DFT results

According to HSE, BaPbHgO₂I₂ (space group Cm) has a theoretical least direct gap of 3.45 eV, a theoretical band gap with spin-orbit coupling of 2.80 eV and a theoretical least direct gap with spin-orbit coupling of 3.12 eV.
According to r²SCAN, Ni₁₄GaP (space group P4/mmm) has a magnetisation of 0.55 T and a spin polarisation at Fermi level of -73 %.